When a two-dimensional structure of Hf2 Se4 Te2 Ti1 (C2/m) (2L) is calculated with rVV10, the near-Fermi-level density of states (DOS, window half-width ≈ 0.2 eV) is 0.288 states/eV per atom. When NiTi intermetallic (P2₁/m) is calculated with DFT-HSE06, the near-Fermi-level density of states (DOS, window half-width ≈ 0.2 eV) is 0.292 states/eV per atom and the ⟨vF⟩ is 4.086 10⁵ m/s. When a (0001)-oriented surface of Ni₂AgSn₄ intermetallic (R3̄m) (8.8 Å slab) is calculated with DFT-r2SCAN, the near-Fermi-level density of states (DOS, window half-width ≈ 0.2 eV) is 0.689 states/eV per atom. When a (100) film of CaMn2NP (about 7 Å thick (on the ordered crystal's own axes), with Zn for the outermost Mn) is calculated with DFT-r2SCAN, the near-Fermi-level density of states (DOS, window half-width ≈ 0.2 eV) is 0.467 states/eV per atom, the spin polarization ratio near the Fermi energy is 17.74 % and the largest on-site spin moment is 2.328 μB. When a (110)-oriented surface of LaYAgZn intermetallic (F4̄3m) (12.9 Å slab) is calculated with DFT-HSE06, the near-Fermi-level density of states (DOS, window half-width ≈ 0.2 eV) is 0.753 states/eV per atom. When a (112̄0)-oriented surface of Ag₆Al intermetallic (R3̄) (11.3 Å slab) is calculated with r2SCAN+SOC, the near-Fermi-level density of states (DOS, window half-width ≈ 0.2 eV) is 0.303 states/eV per atom. We ran DFT-PBEsol on a (101̄0)-oriented surface of Ca₃Pd₂In₃Ge (calcium palladium indium germanide) (P6̄2m) (13.1 Å slab) and found that its near-Fermi-level density of states (DOS, window half-width ≈ 0.2 eV) is 0.403 states/eV per atom. We ran DFT-r2SCAN on a (101̄0)-oriented surface of Y₃Au₂Ag₃ intermetallic (P6̄2m) (6.4 Å slab) and found that its near-Fermi-level density of states (DOS, window half-width ≈ 0.2 eV) is 0.696 states/eV per atom. When N1 Sb2 Sr4 (I4/mmm) is calculated with HISS, the near-Fermi-level density of states (DOS, window half-width ≈ 0.2 eV) is 0.509 states/eV per atom. We ran r2SCAN+rVV10 on a (112̄0)-oriented surface of Co₃Ni intermetallic (R3̄m) (7.3 Å slab) and found that its near-Fermi-level density of states (DOS, window half-width ≈ 0.2 eV) is 0.887 states/eV per atom, its spin polarization ratio near the Fermi energy is -64.02 % and its largest on-site spin moment is 2.081 μB. We ran DFT-HSE06 on a (110)-oriented surface of AgCu₇ intermetallic (P4/mmm) (5.5 Å slab) (remark: doubtful) and found that its near-Fermi-level density of states (DOS, window half-width ≈ 0.2 eV) is 0.249 states/eV per atom. When titanium monotelluride (100) (Pnma) (10.1 Å slab) is calculated with r2SCAN+rVV10, the near-Fermi-level density of states (DOS, window half-width ≈ 0.2 eV) is 0.895 states/eV per atom.